When Ta3SbO10 [No. 38] is calculated with r2SCAN, the calculated band gap is 3.42 eV.
We ran HSE06@PBE on Ca2SbPO6 [No. 225] (under an applied pressure of 4 GPa) and found that its calculated band gap is 2.91 eV.
We ran LDA on distrontium rhodate [No. 139] (under an applied pressure of 9 GPa) and found that its calculated band gap is 0.00 eV.
When TiSnS2Se2 [P2/m] (on the lattice of TiPtS2Se2) is calculated with PBEsol, the calculated band gap is 0.00 eV.
When HfTiO4 (orthorhombic, Pbcn) is measured, the optical gap is 3.42 eV (film, as deposited, indirect allowed transition, XPS Hf:Ti 0.48:0.52, optical absorption). When hafnium titanate [No. 26] ((100) in-plane biaxial strain of +0.75%) is calculated with HSE06, the calculated band gap is 4.33 eV.
Measurements on unstrained SbSI (phase not stated) find an optical gap of 1.92 eV (optical absorption). We ran HSE06@PBE on antimony sulfoiodide [No. 11] ([100] axis strained uniaxially by -1%) and found that its calculated band gap is 1.98 eV.
We ran r2SCAN on Co4GeSi3 [No. 146] (under an applied pressure of 6 GPa) and found that its calculated band gap is 0.00 eV.
When Ag2As2S3Te3 [No. 8] ((001) in-plane biaxial strain of +0.5%) is calculated with PBE, the calculated band gap is 0.00 eV.
We ran LDA on BaTi2SnS6 [No. 123] and found that its calculated band gap is 0.00 eV.
We ran PBEsol on Cs2TeCl3Br3 [R3m] and found that its calculated band gap is 2.22 eV.
We ran GFN1-xTB (tight binding) on NbWS4 [No. 164] ((0001) in-plane biaxial strain of -2.25%, no out-of-plane cell relaxation) and found that its calculated band gap is 0.00 eV.
When Mg5HgO6 [No. 12] is calculated with PBE0@PBE, the calculated band gap is 3.29 eV.
We ran r2SCAN+rVV10 on ZrMoN2 [No. 187] ((10-10) in-plane biaxial strain of +2%, no out-of-plane cell relaxation) and found that its calculated band gap is 0.00 eV.
We ran vdW-DF on Mg6CdZnO8 [No. 12] (uniaxial strain ∥ [100]: +2.25%, transverse dimensions constant) and found that its calculated band gap is 2.38 eV.
We ran r2SCAN+rVV10 on In2SeS [No. 187] and found that its calculated band gap is 0.97 eV.
When InGaPSb [No. 160] is calculated with B3LYP, the calculated band gap is 0.00 eV.